compound, space group, system, theory, remark, result
Nb3Sb, No. 131, "Zr(Nb) (site 1 of 2), -2.4% biaxial strain in the (001) plane, 1/24 doping", GGA-PBEsol, doubtful: it includes the strain energy of another functional's geometry, substitution energy 0.2 eV
CrI3, No. 151, "free-standing 2D crystal, 2-layer", PBE+D3(BJ), -, net magnetic moment 0.8 μB per atom